Simulation summary

- monoclinic Sn2Be2AsP3 [No. 5]: r²SCAN+rVV10 r2SCAN-BTE κl ∥ a at 300 K 27.24 W/m-K, phonon thermal conductivity along b at 300 K from r²SCAN Boltzmann transport calculations 27.66 W/m-K, κL along c at 300 K (r2SCAN-BTE) 29.29 W/m-K, Λ50 at 300 K (phonon BTE, r2SCAN) 416.5 nm, Tr(κL)/3 of the isotopically pure material at 300 K (BTE, r2SCAN functional) 31.19 W/m-K, Γ_4ph/Γ_total of heat-carrying phonons at 300 K (r2SCAN, BTE) 6.0 %
- tetragonal In2CuAsTe2 [No. 119]: r²SCAN (remark: without scattering by electrons) r2SCAN-BTE κl ∥ a at 300 K 9.70 W/m-K, phonon thermal conductivity along b at 300 K from r²SCAN Boltzmann transport calculations 9.70 W/m-K, κL along c at 300 K (r2SCAN-BTE) 6.72 W/m-K, Tr(κL)/3 of the isotopically pure material at 300 K (BTE, r2SCAN functional) 8.80 W/m-K, phonon thermal conductivity κph in the direction where it is highest, from the Boltzmann equation with r2SCAN at 300 K 9.70 W/m-K